Computed values

formula; symmetry; system; theory; remark; result; experiment
Hg2TeS; Cm; -; r²SCAN; doubtful; atomic volume 31 Å^3/atom; -
NbTa3C4; P2/c, No. 13; -; SevenNet-l3i5 (machine-learned potential); -; enthalpy of formation -0.6 eV atom⁻¹; -
VFeLa2O6; P4/mmm, No. 123; -; GGA-PBEsol; -; "theoretical density 7.111 g/cm3; mean NN distance 2.058 Å; unit cell dimension a 3.802 Å; lattice parameter c 7.762 Å; mean distance between the iron site and the 6 closest atoms 1.916 Å"; -
Al2BiVO6; R3, No. 146; -; DFT-LDA; -; "density of states within about 0.2 eV of the Fermi energy 0.506 states/eV per atom; spin polarization P close to the Fermi level 100 %; largest atomic spin magnetic moment 2.053 μB"; -
Zr2PbMgO6; Pmm2, No. 25; -; SevenNet-0 (machine-learned potential); -; atomic volume 15 Å^3/atom; -
Ta5Ge3; I4/mcm, No. 140; ε_biax = -0.5% in the (001) plane; r²SCAN; -; "unit cell dimension a 6.597 Å; lattice parameter c 12.08 Å; theoretical density 14.18 g/cm3; mean NN distance 2.624 Å; smallest first-neighbour distance of tantalum 2.565 Å; longest Ta bond length in the first coordination shell 3.143 Å"; unstrained Ta5Ge3 (α, tetragonal, I4/mcm): a = 6.6, c = 12.01 Å
ZrPbO3; P4mm, No. 99; in the PbTiO3 lattice; GGA-PBEsol; without LO-TO splitting; highest optical phonon frequency at Γ 728 1/cm; -
Na2GeO3; Cmc21; -3% biaxial strain in the (001) plane; HSE06@PBE; -; computed direct band gap 5.275 eV; -